Calculated properties

MoSSe, 2D sheet, bilayer, 180° twist, Se on top of S by r²SCAN (remark: doubtful) → ionization energy 6.2 eV
BiRuO3 (space group #161) by SevenNet-0 (machine-learned potential) (remark: doubtful: it relaxed to a cell whose proportions differ from the given one's by over 8%) → bulk modulus 116 GPa
MoSe2 (molybdenum diselenide), 2D sheet, bilayer, one layer rotated by 180°, Se at the hollow site by HSE06@PBE → calculated smallest direct gap 2.083 eV
GaS (gallium(II) sulfide), 2D sheet, bilayer, 180° twist, S on top of Ga by PBE+D3 → ionization energy 6.0 eV
ordered Y2Al0.5In0.5N3 (space group #59), (2,2) superlattice by LDA → electron effective mass 0.31 electron masses
ordered Ga0.5Al0.25In0.25As0.5Sb0.5 (space group #6), (1,1) superlattice by PET-OMAD-S (machine-learned potential) → formation energy -0.2 eV per atom
PbI2 (lead(II) iodide), 2D sheet, bilayer, 0° twist, I over deeper-lying I by SCAN → ionization energy 6.6 eV
NbSSe, 2D sheet, bilayer, 180° twist, Se on top of S by r²SCAN → density of states within about 0.2 eV of the Fermi level 0.881 states/eV per atom
fluorite-type strontium chloride (space group #225) by GGA-PBE → formation energy -2.5 eV per atom; vs observed: formation enthalpy -828 kJ/mol (standard enthalpy, from Born-Haber cycle data)
ordered AlAs0.5P0.5 (space group #160), (1,1) superlattice by PBE+D3(BJ) → bulk modulus 80 GPa
CaPbSn2F4I4 (space group #99), (1,1) superlattice by LDA → volume 24 Å³ per atom
ordered Hf0.5Ti0.5C (space group #12) by LDA → calculated band gap 0.0 eV
WSeTe, 2D sheet, parallel bilayer, Se-on-Te stacking by HSE06@PBE (remark: doubtful) → ionization energy 4.2 eV
CdCl2 (cadmium(II) chloride), 2D sheet by LDA → formation energy -1.2 eV per atom
NbWSe2S2 (space group #187), (4,4) superlattice by GFN1-xTB (tight binding) → density of states within about 0.4 eV of the Fermi level 0.530 states/eV per atom
PtSeTe, 2D sheet, 180°-twisted bilayer, Te-on-Te stacking by LDA (remark: doubtful) → work function 5.2 eV
IrPd (space group #47), (3,3) superlattice by GGA-PBE → density of states within about 0.4 eV of the Fermi level 1.196 states/eV per atom
ScSbSeTe2, sheet, two layers, parallel, Te over Te by LDA (remark: doubtful) → work function 5.9 eV
AlGaNP (space group Pm), 3 + 3 superlattice by GGA-PBE → volume 16 Å³ per atom
Re6GaIr (space group #123), (1,1) superlattice by PET-OMat-S (machine-learned potential) → shear modulus (Hill average) 67.74 GPa, Young's modulus (Hill average) 188.6 GPa, Poisson's ratio (Hill average) 0.392, longitudinal speed of sound in a polycrystal 4.458 km/s, transverse speed of sound in a polycrystal 1.879 km/s, elastic Debye temperature 257.0 K
matlockite-type BaFBr by GLLB-SC → hole mass (harmonic mean over directions) 1.240 m_e
LiAuPdO2 (space group #44) by SevenNet-0 (machine-learned potential) → formation energy -0.6 eV per atom
CaLaPbSn5 (space group #25), (3,3) superlattice by GGA-PBEsol → density 7.625 g/cm³, mean distance to the nearest neighbour 3.324 Å, lattice constant a 4.739 Å, lattice constant b 4.748 Å, lattice constant c 28.45 Å, mean distance from Ca to its 12 nearest neighbours 3.341 Å
ordered Mg0.25Zn0.25Cd0.5O (space group #115), (1,1) superlattice by WC → electron effective mass 0.12 electron masses
FeI2 (ferrous iodide), 2D sheet by HSEsol → calculated band gap 0.0 eV
ordered InP0.5Sb0.25As0.25 (space group #115), (1,1) superlattice by PBEsol+D3 → volume 28 Å³ per atom
ordered In0.5Sc0.5N (space group #156) by GGA-PBEsol → volume 15 Å³ per atom
Sb2SeTe2, 2D sheet, bilayer, 180° twist, Se on top of Te by LDA (remark: doubtful) → ionization energy 4.7 eV
Cs2Se (caesium selenide) (space group #225) by GGA-PBE → volume 51 Å³ per atom
BiSbSe3, 2D sheet, parallel bilayer, Se-on-Sb stacking by PBEsol+D3 → binding energy of the two layers 0.411 J/m²
WSiC2 (space group P63mc) by LAK (remark: doubtful: it includes the strain energy of another functional's geometry) → formation energy 0.3 eV per atom
TaMoW6 (space group #166), (1,1) superlattice by EAM (force field) → elastic constant C44 138.2 GPa, Poisson's ratio (Hill average) 0.290, longitudinal speed of sound in a polycrystal 5.157 km/s, transverse speed of sound in a polycrystal 2.807 km/s, elastic Debye temperature 369.5 K